Calculated properties

Calculations on H at a subsurface interstitial site of Mo(110) (least strongly bound atom of the H adlayer (10.7 nm⁻², 6 per cell), lowest-energy site at a depth of up to 2.15 Å, other adatoms remaining on the surface) with r2SCAN+rVV10 on rescaled rev-vdW-DF2 geometries (remark: the same calculation in rev-vdW-DF2 missed its lab check on pure metals) yield an energy with respect to surface-adsorbed H of 1.11 eV.